Computed values

1. cubic ordered Mg0.75Hg0.25Te in P-43m: r²SCAN+rVV10 density 4.83 g/cm³, energy above competing phases 10 meV/atom, cohesive energy 2.81 eV/atom
2. orthorhombic BaNi2F6 in Pnma: r²SCAN+U bulk modulus 76 GPa
3. Ti5Nb3 in P4/mmm, (103) surface: DFT-PBEsol work function 4.15 eV
4. cubic La3Au3Sb4 in I-43d, temperature: 900, carriers: holes, doping: 19: DFT (r2SCAN) mobility of holes at 900 K by AMSET along the second-best axis 15 cm²/(V s), share of polar phonons in the pure crystal's scattering of holes at 900 K 93 %, rate at which polar phonons scatter holes in the pure crystal at 900 K 59.5 per ps, mobility with 10¹⁹ holes per cm³ at 900 K by AMSET 13 cm²/(V s), conductivity with 10¹⁹ holes per cm³ at 900 K by AMSET 24 S/cm, peak power factor with holes at 900 K by AMSET along the best axis 38.4 μW/(cm K²)